Simulation summary

Compound	System	Theory	Remark	Initial-state O 1s binding-energy shift (relative to its element's mean in the defect-free film) [eV]	Initial-state O 1s binding-energy shift (relative to the same atom without the defect) [eV]
low-density non-crystalline InGaZnO₄ (mass density 5.53 g/cm³)	O atom (of a hydroxyl; neighbours Ga at 1.94 Å (which has 4 O), Zn at 2.08 Å (4 O), Zn at 2.11 Å (4 O); H at 0.986 Å; 0.99 Å from the defect) at interstitial H (charge +1; as a hydroxyl; nearest metals Zn at 2.5 Å, Ga at 2.5 Å, Zn at 2.5 Å, Ga at 2.7 Å and Zn at 3.0 Å)	r²SCAN	not checked against measurements; a learned potential made the glass; without the cell's charged background, about 0.2 eV higher per unit of positive charge; with the core hole its sign may differ	1.89	2.06
In-Ga-Zn oxide (amorphous, 1:1:4 metal atomic ratio)	O atom (bonded to 1 Ga and 3 Zn; 3.53 Å from the defect) at interstitial H (charge -1; as H on metal; nearest metals Zn at 1.7 Å, Zn at 1.8 Å, Zn at 2.4 Å, Zn at 2.6 Å and Zn at 2.6 Å)	r²SCAN	not checked against measurements; a learned potential made the glass; usually not the lowest form at this charge; without the cell's charged background, about 0.2 eV higher per unit of positive charge; with the core hole its sign may differ	0.24	-0.03